DFT results

- fluorinated m-HfO₂(001) with 7.6 bridging F/nm², surface O atom (bonded to 2 Hf, and to Hf of the adsorbate; 0.2 Å below the adsorbate-free surface's top heavy atom) beside intact adsorbed HfCl4, at a coverage of 0.95/nm²: r2SCAN+rVV10 (remark: one of several forms of this termination; the surface is metastable, as it has a lower form) d_O-Hf 2.05 angstrom, O–Hf bond length to the adsorbate 2.06 angstrom
- atomic O adsorbed on bare tetragonal SrTiO3(001), SrO-ended, surface coverage 0.83 /nm²: r2SCAN+rVV10 (remark: the real surface's reconstruction is left out) shortest adsorbate–surface O–Sr distance 2.48 angstrom, minimum O_ads–O_surf bond length 1.50 angstrom
- model Ru native oxide: disordered RuO₂ overlayer on Ru(0001), 3.8 OH per nm², MoCl5 adsorbed on a full inhibitor layer of bis(dimethylamino)dimethylsilane (bound by SiMe2(NMe2)2 + H* → SiC4H12N* + C2H7N; 1.9 per nm²), less one molecule per cell,, supercell area of 1.57 nm²: r2SCAN+rVV10 (remark: not checked against measurements; includes a rearrangement of the surface; its electronic state is in doubt; one patch of a glass that a learned potential made) molecular ΔE_ads (negative for binding) -3.27 eV
- the reaction RhH(CO)2* → RhH(CO)* + CO* on Rh(111): rev-vdW-DF2 (remark: this method missed its lab check) ETS − EIS, with the adsorbed reactant as initial state 0.26 eV
- bare Co(0001) surface, ordered monolayer of the amine C4H11N (R-NH2 → RNH2*, R = butyl), 4.76 molecules/nm², 1 per cell: optB88-vdW on rev-vdW-DF2 geometries (remark: not checked against measurements; noisy by about 0.05 eV) surface work function prior to functionalisation 5.24 eV
- gaseous IrF6: PBE0-D3(BJ) permanent dipole moment 0.00 D, HOMO energy (E_HOMO) -11.24 eV, calculated HOMO/LUMO gap, ΔE(H-L) 4.10 eV, zero-point energy 39.3 kJ mol⁻¹, Sm° (T = 298 K) 355 J/(mol K)
- clean Cu(111) surface, reaction AlMe3 → C3H8Al* + H* (by C-H scission; AlMe3 = trimethylaluminium) at a full inhibitor layer of butanethiol (bound by BuSH → C4H9S* + ½ H2; 6.1 per nm²), less one molecule per cell,, supercell area of 1.48 nm²: r2SCAN+rVV10 (remark: an unconfirmed saddle) QTAIM charge of the reacting Cu atom at the transition state 0.15 e, QTAIM charge of the reacting C atom at the transition state -0.89 e, QTAIM charge of the reacting H atom at the transition state -0.08 e
- amorphous SiO₂ surface bearing 4.1 OH groups per nm², reaction O-H* + Hf(NMe2)4 → O-Hf(NMe2)3* + HNMe2 (Hf(NMe2)4 = tetrakis(dimethylamido)hafnium) at a full inhibitor layer of (3-aminopropyl)triethoxysilane (bound by APTES + H* → SiC7H18NO2* + C2H6O; 1.4 per nm²), less one molecule per cell,, supercell area of 1.45 nm²: ωB97M-V//r2SCAN+rVV10 (remark: not checked against measurements; one patch of a glass that a learned potential made; the slab has a lower form) energy change of reaction from isolated reactants to adsorbed products -2.37 eV, reaction energy between isolated reactants and isolated products -1.85 eV